Calculated properties

Crystal; Space group; Method; Intensity reflection coefficient at 450 nm [%]; Intensity reflection coefficient at 550 nm [%]; Intensity reflection coefficient at 633 nm [%]; Intensity reflection coefficient at 650 nm [%]
SrScAu2; P4/mmm; r²SCAN; 43; 38; 46; 49